First-principles data

Task: estimate the r2SCAN+rVV10 result for a free-standing (001) film of 5 cation layers cut from antipolar orthorhombic (Pbca) HfO2 (indexed on a 10.0 × 5.2 × 5.0 Å cell, bare) (remark: not checked against measurements; the k-mesh can miss a band edge).
Answer: electron affinity (from the bulk band edge, mean of both faces) 2.93 eV

Task: estimate the r2SCAN+rVV10 result for an unsupported 4-cation-layer ZrO2 (101) slab cleaved from the tetragonal P42/nmc phase (indexed on a 3.6 × 3.6 × 5.2 Å cell, bare) (remark: not checked against measurements; the k-mesh can miss a band edge).
Answer: electron affinity (from the bulk band edge, mean of both faces) 3.01 eV